## CsLiSO$_{3}$·2H$_{2}$O in Cm, No. 8
r2SCAN results
remark: signs depend on the cell's orientation
ionic contribution to the electro-optic coefficient r$_{11}$: 1.53 pm/V
ionic contribution to the electro-optic coefficient r$_{21}$: -1.70 pm/V
ionic contribution to the electro-optic coefficient r$_{23}$: -1.62 pm/V
ionic contribution to the electro-optic coefficient r$_{62}$: -1.34 pm/V
ionic contribution to the electro-optic coefficient r$_{33}$: 1.50 pm/V
ionic contribution to the electro-optic coefficient r$_{42}$: -0.79 pm/V

## bulk Janus 3R-MoSeS
r2SCAN and r2SCAN+rVV10 results
remark: signs depend on the cell's orientation
ionic contribution to the electro-optic coefficient r$_{33}$: -0.39 pm/V
ionic contribution to the electro-optic coefficient r$_{22}$: 0.12 pm/V
ionic contribution to the electro-optic coefficient r$_{13}$: -0.06 pm/V
ionic contribution to the electro-optic coefficient r$_{51}$: -0.05 pm/V

## Ga$_{8}$As$_{7}$P in F$\bar{4}$3m, No. 216
r2SCAN results
remark: signs depend on the cell's orientation
ionic contribution to the electro-optic coefficient r$_{41}$: -0.90 pm/V

## AgAlGeSe$_{4}$ in I$\bar{4}$, No. 82
r2SCAN and r2SCAN+rVV10 results
remark: signs depend on the cell's orientation
ionic contribution to the electro-optic coefficient r$_{41}$: 1.84 pm/V
ionic contribution to the electro-optic coefficient r$_{63}$: 0.14 pm/V
ionic contribution to the electro-optic coefficient r$_{51}$: -0.11 pm/V
ionic contribution to the electro-optic coefficient r$_{13}$: 0.34 pm/V

## Cu2CdSiSeS3 in Cm
r2SCAN results
remark: signs depend on the cell's orientation
ionic contribution to the electro-optic coefficient r$_{51}$: -0.78 pm/V
ionic contribution to the electro-optic coefficient r$_{13}$: -0.39 pm/V
ionic contribution to the electro-optic coefficient r$_{42}$: 1.08 pm/V
ionic contribution to the electro-optic coefficient r$_{23}$: 0.56 pm/V
ionic contribution to the electro-optic coefficient r$_{11}$: -0.12 pm/V
ionic contribution to the electro-optic coefficient r$_{33}$: 0.21 pm/V

## Ag$_{3}$TaS$_{4}$ in P$\bar{4}$3m, No. 215
r2SCAN and r2SCAN+rVV10 results
remark: signs depend on the cell's orientation
ionic contribution to the electro-optic coefficient r$_{41}$: -0.26 pm/V

## gamma-In$_{2}$Se$_{3}$
r2SCAN and r2SCAN+rVV10 results
remark: signs depend on the cell's orientation
ionic contribution to the electro-optic coefficient r$_{33}$: 1.68 pm/V
ionic contribution to the electro-optic coefficient r$_{13}$: -1.41 pm/V
ionic contribution to the electro-optic coefficient r$_{51}$: -0.18 pm/V
ionic contribution to the electro-optic coefficient r$_{41}$: 0.04 pm/V

## TlNbOBr$_{4}$ in C2, No. 5
r2SCAN and r2SCAN+rVV10 results
remark: signs depend on the cell's orientation
ionic contribution to the electro-optic coefficient r$_{22}$: 7.46 pm/V
ionic contribution to the electro-optic coefficient r$_{43}$: 3.91 pm/V
ionic contribution to the electro-optic coefficient r$_{32}$: 0.35 pm/V
ionic contribution to the electro-optic coefficient r$_{12}$: 1.42 pm/V
ionic contribution to the electro-optic coefficient r$_{61}$: 1.17 pm/V
ionic contribution to the electro-optic coefficient r$_{63}$: -1.66 pm/V